Calculated properties

gaseous RuCp, name: (cyclopentadienyl)ruthenium | B2GP-PLYP-D3(BJ)//ωB97X-D3(BJ) | E_elec(S = 3/2) − E_elec(S = 1/2) 0.43 eV
gaseous MoOCl(NEtMe)⁻, doublet, anion of: chloro(ethylmethylamido)oxomolybdenum | PBE0-D3(BJ)//ωB97X-D3(BJ) | E_elec(S = 3/2) − E_elec(S = 1/2) 0.07 eV
gaseous Pt(OH)2⁺, doublet, cation of: dihydroxoplatinum | B2GP-PLYP-D3(BJ)//ωB97X-D3(BJ) (remark: a ground state's spin is unsure) | E_elec(S = 3/2) − E_elec(S = 1/2) 0.28 eV
gaseous RuOF4⁻, doublet, anion of: tetrafluorooxoruthenium | r2SCAN-D4//ωB97X-D3(BJ) (remark: a ground state's spin is unsure) | E_elec(S = 3/2) − E_elec(S = 1/2) -0.13 eV
gaseous Rh(O2CH)⁺, doublet, cation of: (formato)rhodium | ωB97M-V//ωB97X-D3(BJ) | E_elec(S = 3/2) − E_elec(S = 1/2) 0.36 eV
gaseous MoOBr2⁻, doublet, anion of: dibromooxomolybdenum | ωB97M-V//ωB97X-D3(BJ) | E_elec(S = 3/2) − E_elec(S = 1/2) 0.27 eV
gaseous RhCp(NMe3)⁻, doublet, anion of: (cyclopentadienyl)(trimethylamine)rhodium | B2GP-PLYP-D3(BJ)//ωB97X-D3(BJ) (remark: a ground state's spin is unsure; spin-contaminated; an electronic state is unsure; the ion is at best metastable) | E_elec(S = 3/2) − E_elec(S = 1/2) -0.07 eV
gaseous Ru(NMe2)2⁺, doublet, cation of: bis(dimethylamido)ruthenium | r2SCAN-D4//ωB97X-D3(BJ) | E_elec(S = 3/2) − E_elec(S = 1/2) 0.18 eV